When polar orthorhombic ZrO₂ (space group 29) with a cation-site Ce fraction of 3.12% (zero external stress, one Zr₃₁CeO₆₄ SQS supercell, one domain, index 1 for the long axis and 3 for the polar axis, pointing along P relative to fluorite) is calculated with r²SCAN+rVV10 (remark: not checked against measurements), the e33 is -1.73 C/m², the e31 is -1.66 C/m², the e32 is -1.92 C/m², the e15 is -0.24 C/m² and the e24 is 0.73 C/m².
When an isolated pair of neutral He and Y atoms (lowest electronic state found, head-on collision, by centre-of-mass energy) is calculated with scalar-relativistic r²SCAN (remark: not checked against measurements), the minimum interatomic separation R_min in a collision at 1 eV is 1.817 Å, the minimum interatomic separation R_min in a collision at 3 eV is 1.523 Å, the minimum interatomic separation R_min in a collision at 10 eV is 1.221 Å, the minimum interatomic separation R_min in a collision at 30 eV is 0.933 Å, the minimum interatomic separation R_min in a collision at 100 eV is 0.645 Å and the minimum interatomic separation R_min in a collision at 300 eV is 0.4389 Å.
When Pd/Si-terminated Fe2P-type Pd2Si(0001) under a thin melt-quenched Al2O3 layer (layer of 52 atoms per nm², mean of 2 samples, cut with its top layer 1.75 Å above the next (Pd/Si) layer, termination variant 1, 145 Å² surface cell) is calculated with DFT (r2SCAN) (remark: a learned potential made the layer), the average Pd–Al bond length between deposited atoms and the substrate is 2.63 Å, the average Pd–O bond length between deposited atoms and the substrate is 2.31 Å, the average Si–Al bond length between deposited atoms and the substrate is 2.73 Å and the average Si–O bond length between deposited atoms and the substrate is 1.70 Å.
We ran rev-vdW-DF2//r²SCAN+rVV10 on the reaction SiMe3(NHSiMe3) → SiMe3* + NHSiMe3* (SiMe3(NHSiMe3) = hexamethyldisilazane) on Mo (110), bare (in-plane cell area 1.12 nm²) (remark: r2SCAN+rVV10 missed its lab check on barriers; from a constrained structure, not a true saddle) and found that its Ea from the adsorbed state is 0.07 eV and its transition-state energy relative to the separated reactants is -0.79 eV.
When the splitting of Ti(CH₃)₂Cl₂* into Ti(CH₃)Cl₂* and CH₃* on the Al₃Ti(110) surface with aluminum as the outermost layer is calculated with harmonic transition-state theory on r²SCAN+rVV10//rev-vdW-DF2 (remark: the same calculation in rev-vdW-DF2 missed its lab check on barriers; may include the slab's own magnetism; the saddle has no imaginary mode on a rigid slab), the log10 of the reverse rate constant in s⁻¹ at 300 °C, per site at unit coverages is 9.7.
We ran r²SCAN+rVV10//rev-vdW-DF2 on NH₃ adsorbed on CH₂CHCHCH₂-precovered Ru(0001) with 2.0 CH₂CHCHCH₂ per nm² (slab cell with a surface area of 1.02 nm²) (remark: the same calculation in rev-vdW-DF2 missed its lab check on clean surfaces) and found that its adsorption energy E_ads (negative = bound) is -0.85 eV and its ΔΔE_ads vs. clean surface (positive = weaker binding) is 0.45 eV.
When Al(CH3CH(CH2)CH3)2(acac) adsorbed on Al-terminated RuAl(100) (acac: acetylacetonate) is calculated with optB88-vdW//rev-vdW-DF2 (remark: the same calculation in rev-vdW-DF2 missed its lab check), the adsorption energy E_ads (negative = bound) is -3.13 eV and the formation energy w.r.t. Al(s) + CH₄(g) + H₂O(g) + H₂(g) is 5.00 eV.
When the aqueous conversion of [Zr(O2)2(H2O)4] (distorted dodecahedral, singlet, ligand bound by 4 O) to [Zr(HO2)(O2)(OH)(H2O)3] (dodecahedral, singlet, ligand bound by 3 O and 1 OH, protonated at coordinated O) (balanced by liquid water; ligand, in any protonation state: peroxide) is calculated with PBE0-D3(BJ)/SMD//B3LYP-D4 with no outer waters (remark: not checked against measurements), the standard-state Gibbs free energy change (25 °C) is 2.2 kJ/mol.
When the Σ5 (310)[001] symmetric tilt coincidence-site-lattice boundary in CsCl-type NiAl with S occupying the Al site (areal solute density 1/0.78 nm⁻²) is calculated with DFT-PBEsol (remark: not checked against measurements; a lower, rearranged form isn't counted), the Rice-Wang strengthening energy per solute atom (positive = strengthening, negative = embrittling), solute left at its as-cleaved site is -0.86 eV.
When a C atom (in C5H3F6O2; bonded to H, O and 2 C) of reacted hexafluoroacetylacetone (enol) (turned into C5H3F6O2 (with H from the slab, on Si)) on Si(100)-(2×1), with one H on each dimer atom (coverage 0.85 per nm²) is calculated with r²SCAN ΔSCF on r²SCAN+rVV10 geometries (remark: not checked against measurements; other products may be lower), the chemical shift in C 1s binding energy against C bonded to O and 2 C in gaseous 1,1,1,5,5,5-hexafluoro-2,4-pentanedione (bonds of 1.23, 1.43 and 1.54 Å to heavy atoms) is -2.47 eV, the initial-state part of the C 1s shift (relative to C bonded to O and 2 C in gaseous Hhfac, 1.23, 1.43 and 1.54 Å from its heavy neighbours) is -0.98 eV and the final-state (screening) part of the C 1s shift (relative to C bonded to O and 2 C in gaseous Hhfac, 1.23, 1.43 and 1.54 Å from its heavy neighbours) is -1.49 eV.
We ran CCSD(T)//ωB97X-D3(BJ) on the gas-phase dissociative ionization e⁻ + LuMe3 → LuMe2⁺ + CH3 + 2 e⁻ (remark: not checked against measurements) and found that its minimum energy thermochemically required for the reaction at 0 K is 8.75 eV.
We ran ωB97M-V//ωB97X-D3(BJ) on gaseous WCp2H (name: bis(cyclopentadienyl)hydridotungsten) (remark: not checked against measurements) and found that its vertical ionization energy is 5.99 eV, its adiabatic ionization energy is 5.86 eV, its VEA is 0.33 eV, its EA (adiabatic) is 0.50 eV and its E(neutral) − E(anion) at the anion's equilibrium geometry is 0.56 eV.
When the gas-phase reaction Al(CH3)Cl2 → AlCl2 + CH3 is calculated with a collision-limit estimate on ωB97M(2)//PBE0-D3(BJ) with Lindemann falloff (remark: not checked against measurements), the log10 of the upper-bound first-order rate constant (s⁻¹) at 300 °C under 100 Pa of N₂ is -14.5.
We ran r²SCAN-D4/SMD//B3LYP-D4 with no outer waters on the aqueous conversion of [Ti(C2O4)(OH)(H2O)3]⁺ (distorted octahedral, singlet, ligand bound by 2 carboxyl O) to [TiO(C2HO4)(H2O)4]⁺ (octahedral, singlet, ligand bound by 1 carboxyl O, protonated at carboxyl O) (balanced by liquid water; ligand, in any protonation state: oxalate) (remark: not checked against measurements) and found that its standard-state Gibbs free energy change (25 °C) is 20.6 kJ/mol.
We ran transition-state theory on ωB97M-V//r²SCAN+rVV10 on the reaction O-H* + HfCp2Cl2 → O-Hf(C5H5)Cl2* + CpH (HfCp2Cl2 = dichlorobis(cyclopentadienyl)hafnium) on a-HfO₂ slab with 6.7 surface OH per nm² (in-plane cell area 1.19 nm², pressure of the gas 10 Pa) (remark: r2SCAN+rVV10 missed its lab check on sticking probabilities; one patch of a glass that a learned potential made; with estimated vibrations) and found that its log k (base 10, k in s⁻¹) for the surface reaction from the adsorbed state at 250 °C is 3.3.
We ran ωB97M-V//ωB97X-D3(BJ) on gaseous WSF3 (name: trifluorosulfidotungsten) (remark: spin-contaminated) and found that its anion relaxation energy (E_relaxed − E_neutral geometry) is -0.81 eV.